formula  space group  case  theory  remark  result
gas-phase protolysis Rh(acac)(cod) + HCOOH → Rh(HCOO)(cod) + Hacac  -  Hacac: acetylacetone (enol), acac: acetylacetonate, cod: 1,5-cyclooctadiene  PBE0-D3(BJ)//ωB97X-D3(BJ)  the same calculation in ωB97M-V missed its lab check on activation energies; the saddle lies below the separated products  ΔH‡ (298 K, singlet path, vs. separated reactants) -16.4 kJ mol⁻¹
amorphous In-Ga-Zn-O (In:Ga:Zn = 1:1:2)  -  Zn atom (bonded to 4 O; 3.67 Å from the defect) at an O vacancy holding one H (charge -1; as H on metal; the missing O was bonded to 1 Ga and 2 Zn; nearest metals Ga at 1.8 Å, Zn at 2.0 Å, Zn at 2.6 Å, Zn at 3.2 Å and Zn at 3.7 Å)  r2SCAN  such values missed their lab check; a learned potential made the glass; it may ionize in a larger cell; metals trap two of the electrons, and in HSE06 such forms are almost never as stable as charge +1; includes a lasting rearrangement of the glass  ⁶⁷Zn NQCC (C_Q) 26.9 MHz; asymmetry parameter of the nuclear quadrupole interaction 0.75
reaction RhCp(CO)2* → Rh(cyclo[CCHCHCHCH])(CO)2* + H* on Rh(111) precovered with 3.8 NH per nm²  -  1.57 nm² cell  r²SCAN+rVV10//rev-vdW-DF2  the same calculation in rev-vdW-DF2 missed its lab check on clean surfaces' barriers; the slab's lower magnetic state isn't used  Ea from the adsorbed reactant 0.66 eV; saddle-point energy with respect to the gaseous reactant -2.69 eV; TS energy shift, covered minus clean surface, gas-referenced 0.52 eV
amorphous oxide of In and Zn in the atomic ratio 2:1  -  In atom (bonded to 6 O; 3.69 Å from the defect) at an O vacancy (charge 0; the missing O was bonded to 3 In; nearest metals In at 1.4 Å, In at 2.1 Å, In at 2.4 Å, In at 3.3 Å and In at 3.3 Å)  r2SCAN  such values missed their lab check, which had only other elements; a learned potential made the glass  indium-115 quadrupolar coupling C_Q -159 MHz; asymmetry parameter of the nuclear quadrupole interaction 0.46
otherwise H-covered Si(001)-2×1, with its top layer of Ge  -  reaction SiH2* → Si* + H2(g) (elimination from an adsorbed fragment; the group's H leaves with one of its own H atoms) bridging the two atoms of one dimer (Ge and Ge), 2.36 nm² cell  transition-state theory on RPBE//r²SCAN+rVV10  not checked against measurements; a higher saddle may lie on the way  decadic logarithm of the kinetic constant for passing over the barrier, k in s⁻¹, at 400 °C 0.6; decadic logarithm of the kinetic constant for passing over the barrier, k in s⁻¹, at 600 °C 3.4; decadic logarithm of the kinetic constant for passing over the barrier, k in s⁻¹, at 800 °C 5.2; decadic logarithm of the kinetic constant for passing over the barrier, k in s⁻¹, at 1000 °C 6.4
amorphous-phase InGaZnO₄  -  Ga atom (bonded to 5 O; 3.84 Å from the defect) at an O vacancy holding one H (charge +1; as H on metal; the missing O was bonded to 3 In and 1 Zn; nearest metals Zn at 1.8 Å, In at 2.1 Å, In at 2.4 Å, In at 2.5 Å and Ga at 3.6 Å)  r2SCAN  such values missed their lab check; a learned potential made the glass; the sign means little, as η is near 1  C_Q (e²qQ/h) of ⁷¹Ga 15.1 MHz; asymmetry parameter of the nuclear quadrupole interaction 0.93
otherwise H-covered Ge(001)-2×1  -  reaction H2Se(g) → SeH* + H* (dissociative adsorption) at the two atoms of one dimer (bare Ge and bare Ge), 2.56 nm² cell  r²SCAN+rVV10  not checked against measurements  ΔE_ads before reaction (negative if bound) -0.72 eV; energy of reaction, from isolated reactants to product -2.09 eV
a-Si₂N₂O with mixed termination (1.7 NH₂ + 3.4 OH + 3.4 NH per nm²)  -  reaction N-H* + PH3 → N-PH2* + H2, 1.18 nm² cell, gas at 10 Pa  transition-state theory on r²SCAN+rVV10  this method missed its lab check on sticking probabilities; its edge-sharing tetrahedra may be unusually reactive; one patch of a glass that a learned potential made; the slab has a lower form  log10 of net reaction events per site per second at 150 °C, disregarding competing reactions -24.4; log10 of net reaction events per site per second at 250 °C, disregarding competing reactions -19.7; log10 of net reaction events per site per second at 350 °C, disregarding competing reactions -16.5; log10 of net reaction events per site per second at 450 °C, disregarding competing reactions -14.2
interstitial O in non-crystalline In-Ga oxide of metal ratio In:Ga = 2:1  -  at a site where it rests at charge 0 as a peroxide ion, with O bonded to Ga at 1.96 Å, Ga at 2.23 Å, and O bonded to Ga at 1.96 Å, In at 2.28 Å  HSE06  a learned potential made the glass; not checked against measurements, and a related check on crystals missed; a single hole may be bound too weakly; one site in one model  effective electron correlation energy (U) -0.52 eV
baddeleyite (zirconia)  -  Zr-site Fe, charge 0, spin 2, about C1 symmetry, nucleus: O with 3 Zr at 2.10 to 2.20 Å and 1 Fe at 2.31 Å, 2.31 Å from the atom with the most spin  PBEsol on HSE06 geometries  the ground state is unsure  ¹⁷O A_iso -9.91 MHz; A_dip(¹⁷O) (A∥ = A_iso + 2A_dip) -2.78 MHz; ¹⁷O nuclear quadrupole coupling e²Qq/h -1.41 MHz; spin-up minus spin-down electron count in the atom's Voronoi cell 0.064 electrons
antipolar o-HfO₂ (Pbca) containing 6.25% Gd and 3.12% Ti on a cation basis plus compensating V_O on 1.56% of the O sublattice  -  stress-free, one quasi-random Hf29Gd2TiO63 cell  r²SCAN+rVV10  -  volume per cation site 33.24 Å3
B on Se's site in free-standing monolayer 2H-MoSe2  -  -  r²SCAN+rVV10  such values missed their lab check  E(0/+1) - E_VBM -0.20 eV; donor ionization energy (0/+1) 1.77 eV; (+1/0) charge transition level relative to the vacuum level -5.78 eV; acceptor ionization energy (-1/0) 0.64 eV; E_CBM - E(-1/0) 0.93 eV; (0/-1) charge transition level relative to the vacuum level -4.94 eV
Pca2₁ Hf₀.₅Zr₀.₅O₂ with 18.8% Sb on cation sites, compensated by vacancies on 4.69% of O sites  -  stress-free, one quasi-random Hf13Zr13Sb6O61 cell  r²SCAN+rVV10  -  εr^S (static, mean) 25.1; εa at fixed strain (static, long axis) 22.6; κ along b (static, fixed strain) 26.2; static dielectric tensor component ε33 at fixed strain, with 3 along the polar axis c 26.5
reaction TiH₂Cl₂(g) + e⁻ → TiHCl₂(g) + H⁻(g)  -  -  CCSD(T)//ωB97X-D3(BJ)  not checked against measurements; some of this molecule's thresholds have a large triples correction  thermodynamic energy threshold E_thr at 0 K 1.60 eV
α-cristobalite SiO2(101) with 4.9 single silanols per nm²  -  reaction O-SiCl3* + H → O-SiCl2* + HCl (ligand's removal by a hydrogen atom; following O-H* + SiCl4 → O-SiCl3* + HCl; the grafted Si is bonded to one O of the surface), 1.63 nm² cell  r²SCAN+rVV10  -  qB(reacting Si, TS) 2.75 e; qB(reacting Cl, TS) -0.53 e; qB(reacting H, TS) 0.13 e
gas-phase dissociation Nb(NtBu)(OH)3⁻ → Nb(NtBu)(OH)2 + OH⁻  -  -  ωB97M-V//ωB97X-D3(BJ)  not checked against measurements  fragmentation energy at 0 K 3.34 eV
single antimony atom substituted into the palladium lattice 2.3 Å beneath the (111) face  -  -  r²SCAN+rVV10 on rescaled rev-vdW-DF2 geometries  the same calculation in rev-vdW-DF2 missed its lab check on pure metals  formation energy of substitutional Sb at the Pd site relative to SbH₃(g) − 3/2 H₂(g) and Pd(s) -3.61 eV; energy change on moving the impurity to this site from an equivalent site 4.5 Å below the surface -0.12 eV
pristine Al(111)  -  N atom (bonded to 3 Al of the surface) of adsorbed atomic N, coverage 0.91 per nm²  r²SCAN+rVV10  -  r(N_ads–Al_surf) 1.83 Å; height above the topmost non-hydrogen atom of the adsorbate-free surface 0.9 Å
pristine Mo(110)  -  C atom (bonded to 3 H and Al, and to Mo of the surface) of intact adsorbed AlMe2(OiPr), coverage 0.89 per nm²  r²SCAN on r²SCAN+rVV10 geometries  at best metastable, as a reacted form is lower  ground-state Bader charge of C -0.73 e; final-state partial charge on C from Bader analysis, including the charge of the core hole -1.38 e; increase in the adsorbate's Bader electron population with the core hole (an overestimate of the charge transfer) 0.62
amorphous-phase Ga₂O₃  -  Ga atom (bonded to 4 O; 2.59 Å from the defect) at an O vacancy (charge 0; the missing O was bonded to 3 Ga; nearest metals Ga at 1.1 Å, Ga at 1.7 Å, Ga at 2.6 Å, Ga at 3.1 Å and Ga at 3.5 Å)  r2SCAN  not checked against measurements; a learned potential made the glass; with the core hole its sign may differ  initial-state ΔBE(Ga 1s) vs. the Ga mean in the defect-free film 0.65 eV; Ga 1s binding energy shift in the initial-state approximation, relative to the same atom without the defect 0.46 eV
bare Ru(0001) versus amorphous TiO2 with 4.1 OH per nm²  -  initial uptake of (1-ethyl-1,4-cyclohexadiene)(ethylbenzene)ruthenium with no inhibitor, precursor at 10 Pa  transition-state theory on optB88-vdW//r²SCAN+rVV10 (no better than guessing on published processes)  r2SCAN+rVV10 missed its lab check on sticking probabilities; first steps on ideal surfaces, not a film's selectivity; one patch of a glass that a learned potential made; the limits are for a further step that takes 1 s or no time; this approach missed its lab check on selectivity; uptake on Ru(0001) may be too high; uptake on TiO2 is rough  lower bound on the uptake rate on Ru(0001) relative to that on TiO₂ at 250 °C, as log10 0.0; lower bound on the uptake rate on Ru(0001) relative to that on TiO₂ at 350 °C, as log10 0.3; upper end of the range of log10(rate on Ru(0001) / rate on TiO₂) for uptake at 250 °C 4.2; upper end of the range of log10(rate on Ru(0001) / rate on TiO₂) for uptake at 350 °C 5.8
Cl⁻ formation from gaseous ReO₂Cl by electron-induced ion-pair dissociation, leaving ReO₂⁺  -  -  PBE0-D3(BJ)//ωB97X-D3(BJ)  not checked against measurements; a ground state's spin is unsure  thermodynamic energy threshold E_thr at 0 K 10.45 eV
the gas-phase reaction W(CO)5(py) → W(CO)4(py) + CO  -  py: pyridine  a collision-limit estimate on ωB97M(2)//PBE0-D3(BJ)  not checked against measurements  upper limit of log10 k∞ (k∞ in s⁻¹) at 200 °C -1.0; upper limit of log10 k∞ (k∞ in s⁻¹) at 300 °C 2.4; upper limit of log10 k∞ (k∞ in s⁻¹) at 400 °C 4.8
tungsten  Pm3̄n, cubic  Cuᵢ diffusion  r2SCAN  not checked against measurements  highest saddle-point energy along the Cu diffusion path relative to bulk Cu 6.56 eV